## CH3 adsorbed on Al-terminated θ-CuAl2(001) precovered with 9.6 Cl per nm², 1.46 nm² cell
r²SCAN+rVV10//rev-vdW-DF2 results
remark: the same calculation in rev-vdW-DF2 missed its lab check on clean surfaces; the surface itself rearranges; an adsorbed state may be short-lived; the layer has a lower arrangement that the search missed; may include a further rebuilding of the surface
adsorption energy ΔE_ads (exothermic negative): -1.93 eV
ΔE_ads relative to the clean surface (positive = weaker adsorption): 0.18 eV

## Si2N2O in Cmc21, N on O's site next to interstitial H, charge +1, spin 1/2, about Cs symmetry, nucleus: Si with 1 O at 1.62 Å and 3 N at 1.72 to 1.73 Å, 3.84 Å from the atom with the most spin, mean of 2 alike
r²SCAN on HSE06 geometries results
Voronoi spin population of the atom: 0.000 electrons